First-principles data

## lithium yttrium plutonium sulfide (Li3Y2PuS6) (space group C2/m)
r²SCAN results
energy above hull: 6 meV/atom
cohesive energy: 4.88 eV/atom
density: 4.22 g/cm³
formation energy with spin-orbit coupling: -2.043 eV/atom

## intermetallic Ti3WNi2 (space group P4/mmm)
r²SCAN results
volume: 14.3 Å³/atom

## cesium rubidium uranium sulfide (Cs3Rb2US6) (space group C2/m)
r²SCAN+rVV10 results
site moments (U): -0.19 μB

## C5H18N2O21Se6V3 (space group P1)
r²SCAN+U+rVV10 results
mean Bader charge (N): -1.10 e
mean Bader charge (H): 0.31 e
mean Bader charge (V): 2.12 e
mean Bader charge (C): 0.21 e
mean Bader charge (O): -1.11 e
mean Bader charge (Se): 2.10 e

## intermetallic YMgIn2 (space group P4/mmm)
r²SCAN results
unscreened plasma energy of free electrons: 5.12 eV
lowest plasmon: 12.35 eV
plasmonic quality −ε1/ε2 at 633 nm: 0.22
sunlight absorbed by an opaque piece: 37 %
daylight through a 10 nm film: 15 %
width of hyperbolic range: 0.00 eV

## titanium niobium silicide (Ti5Nb5Si6) (space group Amm2)
r²SCAN results
plasma frequency: 2.24 eV
rms Fermi velocity: 2.07 ×10⁵ m/s
resistivity times mean free path: 22.6 ×10⁻¹⁶ Ω m²
lowest plasma frequency: 1.54 eV
highest plasma frequency: 3.01 eV
resistivity times mean free path along best axis: 13.6 ×10⁻¹⁶ Ω m²

## copper cobalt fluoride (Cu2CoF6) (space group Cc)
r²SCAN+U results
bulk over shear modulus: 2.55
longitudinal sound speed: 4.37 km/s
transverse sound speed: 2.22 km/s
mean sound speed: 2.49 km/s
Debye temperature: 325 K
minimum lattice thermal conductivity: 0.95 W/(m K)

## scandium gold silicide (Sc3Au4Si4) (space group Immm)
r²SCAN results
unscreened plasma energy of free electrons: 2.76 eV
least unscreened plasma energy over polarisations: 1.95 eV
lowest plasmon: 15.47 eV
sunlight absorbed by an opaque piece: 48 %
daylight through a 10 nm film: 21 %
width of hyperbolic range: 0.00 eV

## lanthanum cerium plutonium nitride (La2Ce3PuN6) (space group C2/m)
r²SCAN results
volume: 16.8 Å³/atom

## KHAs2O6 (space group P21/c)
r²SCAN results
distance to the next valence band: 0.00 eV

## zirconium rhodium iridium arsenide (Zr2RhIrAs2) (space group Pm)
r²SCAN results
nearest neighbours (Rh–As): 2.62 Å
nearest neighbours (Zr–Rh): 2.63 Å
nearest neighbours (Ir–As): 2.64 Å

## CaPt2GeSi (space group P4/nmm)
r²SCAN results
states at the Fermi level: 0.44 per eV per atom

## OsSeS (space group P2_1/c)
r²SCAN results
nearest neighbours (Os–S): 2.35 Å
nearest neighbours (Os–Se): 2.45 Å

## rubidium silver manganese chloride (RbAg2MnCl6) (space group P-1)
r²SCAN+U+rVV10 results
distance to the next valence band of its spin: 0.15 eV

## PbC12N4H10Cl2 (space group P-1)
r²SCAN+rVV10 results
mean Bader charge (Pb): 1.32 e
mean Bader charge (C): 0.29 e
mean Bader charge (N): -1.08 e
mean Bader charge (H): 0.10 e
mean Bader charge (Cl): -0.70 e

## intermetallic Pd6PtIn2 (space group Fmmm)
r²SCAN results
volume: 16.0 Å³/atom

## Zr2Co2Ag (space group P4/mbm)
r²SCAN results
Neel temperature: 502 K
mean field temperature: 794 K
Curie Weiss temperature: 592 K
magnon bandwidth: 848 meV
fastest magnon speed: 74 km/s
slowest magnon speed: 50 km/s

## intermetallic LaMg9Al2 (space group I4_1/amd)
r²SCAN results
colour CIELAB (L*): 89
colour CIELAB (a*): -1
colour CIELAB (b*): 1
colour CIELAB (C*): 2

## Zn2MnTeO6 (space group C2/c)
r²SCAN+U results
distance to the next valence band of its spin: 0.18 eV

## Fe2O(CO3)2 (space group C2/c)
r²SCAN+U+rVV10 results
electron density of states mass: 22 m_e
effective density of conduction states at 300 K: 2.6e+21 per cm³
distance to the next conduction band of its spin: 0.00 eV
hole mass: 6.6 m_e
hole density of states mass: 13 m_e
effective density of valence states at 300 K: 1.2e+21 per cm³

## intermetallic Sr3Ir7Zn2 (space group R-3m)
r²SCAN results
mean Bader charge (Sr): 1.36 e
mean Bader charge (Ir): -0.69 e
mean Bader charge (Zn): 0.38 e

## ytterbium cobalt germanide (YbCoGe2) (space group Cmcm)
r²SCAN results
field gradient Vzz (Co): -0.54 ×10²¹ V/m²
field gradient's asymmetry (Co): 0.44
quadrupole coupling size (Co): 5.53 MHz
highest NQR line (Co): 1.16 MHz

## intermetallic Ti2IrGa (space group F-43m)
r²SCAN results
volume: 15.0 Å³/atom

## intermetallic Pd8Cu2In (space group C2/m)
r²SCAN results
absorption of a small sphere in water (400 to 700 nm): 18 μm²/μm³
absorption of a small sphere in water (700 to 1350 nm): 4.0 μm²/μm³